Calculated properties

Q: What does r2SCAN give for RhLa$_{2}$CaSr in P4/mmm?
A: The D(E$_{F}$) is 0.76 per eV per atom.

Q: What does r2SCAN give for AgMg$_{2}$Y$_{2}$ in I4/mmm?
A: The D(E$_{F}$) is 0.55 per eV per atom.

Task: estimate the r2SCAN result for MnPt6Sb in P4/mmm.
Answer: D(E$_{F}$) 0.48 per eV per atom

Q: What does r2SCAN give for Pt$_{2}$Ni$_{6}$LaCaB$_{2}$ in P6/mmm?
A: The D(E$_{F}$) is 0.36 per eV per atom.

Q: What does r2SCAN+rVV10 give for CoInSn2Te in P4/mmm?
A: The D(E$_{F}$) is 0.12 per eV per atom.

Q: What does r2SCAN give for LaPdSn3 in Pmn21?
A: The D(E$_{F}$) is 0.25 per eV per atom.

Q: What does r2SCAN give for GaZnCo$_{2}$ in I4/mmm?
A: The D(E$_{F}$) is 0.54 per eV per atom.

Task: estimate the r2SCAN result for La6Mg22Al in Fm-3m.
Answer: D(E$_{F}$) 0.84 per eV per atom

Q: What does r2SCAN+rVV10 give for Sr$_{4}$N$_{2}$Br in R-3m?
A: The D(E$_{F}$) is 0.13 per eV per atom.

Q: What does r2SCAN give for Zn$_{8}$Au in I4/mmm?
A: The D(E$_{F}$) is 0.30 per eV per atom.

Q: What does r2SCAN give for LaRu2Ge2B in P4/mmm?
A: The D(E$_{F}$) is 0.43 per eV per atom.

Task: estimate the r2SCAN result for In$_{4}$Pd$_{5}$Mg in P4/mmm.
Answer: D(E$_{F}$) 0.33 per eV per atom

Task: estimate the r2SCAN result for Zn$_{6}$Mg$_{2}$Sc in P6/mmm.
Answer: D(E$_{F}$) 0.48 per eV per atom

Q: What does r2SCAN give for La4Fe2Sn5 in P-1?
A: The D(E$_{F}$) is 0.42 per eV per atom.

Q: What does r2SCAN give for CuFeSb$_{2}$ in P-3m1?
A: The D(E$_{F}$) is 0.51 per eV per atom.

Q: What does r2SCAN+rVV10 give for PdCu$_{2}$SiTe$_{4}$ in I-42m?
A: The D(E$_{F}$) is 0.53 per eV per atom.

Q: What does r2SCAN give for Pt$_{2}$MgO$_{6}$ in P-31m?
A: The D(E$_{F}$) is 0.26 per eV per atom.

Task: estimate the r2SCAN result for Fe5CoGa2 in Pbam.
Answer: D(E$_{F}$) 0.37 per eV per atom

Task: estimate the r2SCAN result for Ti$_{2}$Ge in I4/mcm.
Answer: D(E$_{F}$) 0.43 per eV per atom

Q: What does r2SCAN give for Rh$_{2}$SrP$_{2}$ in I4/mmm?
A: The D(E$_{F}$) is 0.56 per eV per atom.

Q: What does r2SCAN give for La8RuIrPd2 in P2/m?
A: The D(E$_{F}$) is 0.83 per eV per atom.

Task: estimate the r2SCAN result for AlPdCu$_{2}$Se$_{4}$ in I-42m.
Answer: D(E$_{F}$) 0.57 per eV per atom

Q: What does r2SCAN give for AuRu$_{5}$Y$_{6}$ in Immm?
A: The D(E$_{F}$) is 0.51 per eV per atom.

Task: estimate the r2SCAN result for InZnSc$_{6}$ in P4/mmm.
Answer: D(E$_{F}$) 0.83 per eV per atom

Task: estimate the r2SCAN result for Zr2TaZn in Pmmm.
Answer: D(E$_{F}$) 0.85 per eV per atom

Q: What does r2SCAN give for Ga$_{2}$Pd$_{5}$MgCa$_{2}$ in P4/mbm?
A: The D(E$_{F}$) is 0.37 per eV per atom.

Task: estimate the r2SCAN result for AlTi$_{2}$C in R3m.
Answer: D(E$_{F}$) 0.32 per eV per atom

Task: estimate the r2SCAN result for LaAu4InAl2 in R-3m.
Answer: D(E$_{F}$) 0.31 per eV per atom

Q: What does r2SCAN give for Sc4As2PS in P2/m?
A: The D(E$_{F}$) is 0.23 per eV per atom.

Task: estimate the r2SCAN result for CoFeAs in P-62m.
Answer: D(E$_{F}$) 0.28 per eV per atom

Q: What does r2SCAN give for Ni$_{3}$Sr in Pmmn?
A: The D(E$_{F}$) is 0.68 per eV per atom.

Task: estimate the r2SCAN result for Nb$_{2}$TiP in Cmcm.
Answer: D(E$_{F}$) 0.52 per eV per atom